Simulation summary

ordered Hf₀.₅Zr₀.₅O₂ [Pc], Ti on the Hf site (Ti_Hf), total magnetic moment 0 μB for q = 0 and 1 μB for q = -1
functional: HISS
remark: such values missed their lab check
emission width at 0 K (electron capture at charge 0): 0.62 eV